We ran r2SCAN meta-GGA on V_O + N near the HfO2/Si(001) interface (0.3 Å into the amorphous HfO2 from interface 1, the upper (001) face of Si against HfO2) (remark: one site in one model; shallow levels aren't counted; includes a wider rearrangement of the stack) and found that its stable charge with the Fermi level at the VBM of Si is 1 e and its stable charge with the Fermi level at the CBM of Si is -1 e. When an O atom (bonded to 1 In, 1 Ga and 1 Zn; 1.81 Å from the defect) at interstitial H (charge -1; as a hydroxyl; nearest metals Ga at 2.6 Å, Zn at 2.6 Å, Zn at 2.7 Å, In at 3.0 Å and Ga at 3.2 Å) in InGaZnO4 in the amorphous phase is calculated with r2SCAN meta-GGA (remark: not checked against measurements; a learned potential made the glass; it may ionize in a larger cell; metals trap two of the electrons, and in HSE06 such forms are almost never as stable as charge +1; includes a lasting rearrangement of the glass; without the cell's charged background, about 0.2 eV higher per unit of positive charge; with the core hole its sign may differ), the initial-state O 1s binding-energy shift (relative to its element's mean in the defect-free film) is -0.12 eV and the initial-state O 1s binding-energy shift (relative to the same atom without the defect) is 0.27 eV. When Be on Ga's site in zinc-blende GaAs in F-43m is calculated with DD-RSH-CAM, the distance from the Be atom to its nearest neighbour, As (charge -1) is 2.28 Å and the displacement of the Be atom from the lattice site (charge -1) is 0.06 Å. When the gas-phase reaction Si(NEtMe)4 → SiH(NEtMe)3 + MeN=CHMe is calculated with PBE0-D3(BJ), the magnitude of the transition state's imaginary frequency is 570 cm-1, the C-H distance in the transition state (breaking bond) is 1.917 Å, the Si-N distance in the transition state (breaking bond) is 1.919 Å and the Si-H distance in the transition state (forming bond) is 1.681 Å. We ran r2SCAN on r2SCAN+rVV10 geometries on an unsupported 5-cation-layer Hf0.5Zr0.5O2 (111) slab cleaved from the centrosymmetric orthorhombic Pbcn phase (indices in the a, b, c = 4.9, 5.7, 5.2 Å setting, Hf/Zr alternating plane by plane, after adsorption of 2 H2O per side per 48 Å² cell) (remark: the same calculation in r2SCAN+rVV10 missed its lab check) and found that its surface energy (mean of both faces, relative to the crystal and free H2O at 0 K) is 0.24 J/m² and its energy change from the bare film (per H2O taken up, negative if favorable) is -1.759 eV. We ran DFT (PBEsol) on a CuInP2S6-type monolayer of CuInP2Se6 in its polar form (the polar form is taken with its dipole pointing up, in an applied vertical field D/ε0, positive upward, atoms held fixed, steps are vacuum above minus below, without the applied field's own drop) (remark: not checked against measurements) and found that its electrostatic potential step at -2 V/nm is -796.4 mV, its electrostatic potential step at -1 V/nm is -240.1 mV, its electrostatic potential step at -0.4 V/nm is 93.7 mV, its electrostatic potential step at 0 V/nm is 316.1 mV, its electrostatic potential step at 0.4 V/nm is 538.6 mV and its electrostatic potential step at 1 V/nm is 872.3 mV. When the reaction Si-O + HF → Si-F + H-O of one molecule with one Si-O bond in Si28B6P4O75 glass (a borophosphosilicate with Si, B and P in the atomic proportions 14:3:2) (representative scissile bond of 1.62 Å, attacked Si center 4-fold coordinated by O, departing O 2-fold by Si with a bond angle of 143°) is calculated with r2SCAN+rVV10 (remark: the glass is a bond-switching model), the zero-point correction to the energy of the molecule beside the bond before it reacts (relative to the free gas and the empty glass) is 0.08 eV and the zero-point correction to the reaction energy (from the free gas and the empty glass) is 0.10 eV. We ran PBE0-D3(BJ)/SMD//B3LYP-D4 with 12 explicit outer waters on the aqueous equilibrium [NbO(O2)2(H2O)2]⁻ + H2O2 ⇌ [Nb(O2)3(H2O)]⁻ + 2 H2O (ligand, in any protonation state: peroxide) (remark: not checked against measurements, and ωB97M-V/SMD's mean absolute error on binding constants is 1.8 log units) and found that its log10 of the equilibrium constant at 25 °C is 5.0. We ran PBE0-D3(BJ)//ωB97X-D3(BJ) on gaseous RhCl2(OH)⁺ (doublet, cation of: dichloro(hydroxo)rhodium) and found that its electronic energy of the quartet relative to the doublet is 0.10 eV. We ran transition-state theory on optB88-vdW//r2SCAN+rVV10 on bis(ethylcyclopentadienyl)ruthenium adsorbed on a full inhibitor layer of hexafluoroacetylacetone (enol) (bound by Hhfac → C5HO2F6* + ½ H2; 2.7 per nm²) on bare copper(111) (supercell area of 1.48 nm²) (remark: not checked against measurements; the inhibitors move aside, over an unknown barrier; with estimated vibrations) and found that its Arrhenius activation energy of molecular desorption (250 °C) is 0.67 eV, its log10 of the rate constant of molecular desorption in s⁻¹ (150 °C) is 10.3, its log10 of the rate constant of molecular desorption in s⁻¹ (250 °C) is 11.8 and its log10 of the rate constant of molecular desorption in s⁻¹ (350 °C) is 12.8. When CrB-type scandium monosilicide ((100) single crystal, transport along [001], fully diffuse surface scattering (p = 0)) is calculated with r2SCAN + a Boltzmann size-effect model (remark: not checked against measurements; its bulk resistivity comes from a calculation that missed its lab check), the thin-film resistivity at 295 K (5 nm thick) is 11.7 μΩ cm, the thin-film resistivity at 295 K (10 nm thick) is 10.2 μΩ cm and the thin-film resistivity at 295 K (20 nm thick) is 9.40 μΩ cm. We ran HSE06 on r2SCAN+rVV10 geometries on a polar o-phase (Pca21) ZrO2 (001) film with 6 layers of metal ions and vacuum on both sides ([001] polar axis, two-sided NH3 adsorption, 1 per side per 27 Å² cell, sides defined by the as-cut polarization) (remark: not checked against measurements; the film left that phase as it relaxed, and what it became depends on the search) and found that its excess energy per surface area (mean of both faces, relative to the crystal and free NH3 at 0 K) is 0.762 J/m² and its energy relative to the bulk monoclinic (P21/c) phase and free NH3 at 0 K is 274.2 meV per cation.